Compound, Symmetry, Case, Functional, Remark, Electron work function [eV]
C2Hf4N3Zr, C2/m, "(100) surface, 14.0 Å thick", GGA-PBEsol, -, 3.80
Au2GaLaSi, P4/nmm, "(100) surface, 6.5 Å thick", r²SCAN, -, 3.87
Mn2AuN, R-3m, "(11-20) surface, 8.6 Å film", WC, -, 4.18
CoCu4Ni, P3m1, "(11-20) surface, 6.2 Å thick", r²SCAN, -, 4.38
HfPt2S3Se3, -, "As substitutional on S (As_{S}) (site 2 of 3) in a sheet, site fraction 1/9", GGA-PBEsol, doubtful, 5.49
Nb3Ta8, C2/m, "(110) surface, 8.9 Å thick", HSE, -, 4.12
Ag3Te, Pm-3m, "(111) surface, 9.8 Å film", GGA-PBEsol, -, 4.60
Ag3IrY4, P4/mmm, "(110) surface, 4.9 Å thick", GGA-PBEsol, -, 3.19
MoSi2-type AlAu2, I4/mmm, "(101) surface, 12.4 Å thick", HSE, doubtful, 4.64
GeSi2Ti3Zr3, P-62m, "(10-10) surface, 6.1 Å thick", r²SCAN, -, 3.69
Mg4PdZn2, -, "(0001) film, about 7 Å thick (on the ordered crystal's own axes), with In for the outermost Mg", GGA-PBEsol, -, 4.49
CaInN, P4/nmm, "(110) surface, 10.2 Å film", r²SCAN+D3(BJ), -, 3.53
NiBi (nickel bismuthide), Cmcm, "(100) surface, 5.5 Å thick", r²SCAN+rVV10, -, 4.22
ScSiZr, P4/nmm, "(100) surface, 12.0 Å thick", WC, -, 2.75
Ba2IrO3, Immm, "(001) surface, 13.3 Å thick", BEEF-vdW, -, 1.88
BaMg2, P63/mmc, "(10-10) surface, 5.7 Å film", N12, -, 2.14